We ran ensemble Monte Carlo (on r2SCAN's valleys corrected by HSE06) on Ga2CuLiS4 (space group I-4) and found that its percentage fall in electron velocity from its maximum on doubling the field is 28 %, its maximum electron drift velocity is 1.51 10⁷ cm/s, its applied field needed to bring electrons to 90% of their highest drift velocity is 56 kV/cm, its Monte Carlo electron mobility along the field is 440 cm²/(V s), its field Ep at the maximum of the electron velocity-field characteristic is 81 kV/cm and its average carrier energy for electrons under a 100 kV/cm applied field is 0.282 eV. When ZnCdSe2 (space group P-4m2) is calculated with ensemble Monte Carlo (on r2SCAN's valleys corrected by HSE06), the percentage fall in electron velocity from its maximum on doubling the field is 35 %, the maximum electron drift velocity is 1.85 10⁷ cm/s, the applied field needed to bring electrons to 90% of their highest drift velocity is 20 kV/cm, the Monte Carlo electron mobility along the field is 920 cm²/(V s), the field Ep at the maximum of the electron velocity-field characteristic is 25 kV/cm and the average carrier energy for electrons under a 100 kV/cm applied field is 1.472 eV. When chalcopyrite silver gallium sulfide is calculated with ensemble Monte Carlo (on r2SCAN's valleys corrected by HSE06), the percentage fall in electron velocity from its maximum on doubling the field is 36 %, the maximum electron drift velocity is 1.942 10⁷ cm/s, the applied field needed to bring electrons to 90% of their highest drift velocity is 39 kV/cm, the Monte Carlo electron mobility along the field is 700 cm²/(V s), the field Ep at the maximum of the electron velocity-field characteristic is 52 kV/cm and the average carrier energy for electrons under a 100 kV/cm applied field is 0.846 eV. When HgAg2SiTe3Se (space group Cm) is calculated with ensemble Monte Carlo (on r2SCAN's valleys corrected by HSE06) (remark: with imaginary phonons left out), the percentage fall in electron velocity from its maximum on doubling the field is 5 %, the maximum electron drift velocity is 0.68 10⁷ cm/s, the applied field needed to bring electrons to 90% of their highest drift velocity is 12 kV/cm, the Monte Carlo electron mobility along the field is 830 cm²/(V s), the average carrier energy for electrons under a 20 kV/cm applied field is 0.118 eV and the average electron velocity over the first 50 nm at 20 kV/cm is 0.86 10⁷ cm/s.